formula  space group  method  result
AgCd2AlTe4  I-42m  DFT (r2SCAN)  theoretical direct band gap 1.381 eV
C6H8O2  C2/c  HSE06+D3(BJ)  theoretical direct band gap 3.674 eV
H8TiN2F6  P-3m1  HSE06+D3  theoretical direct band gap 7.196 eV; median optical transition energy 14.64 eV
CaSb4  P21/c  HSE03  theoretical direct band gap 0.583 eV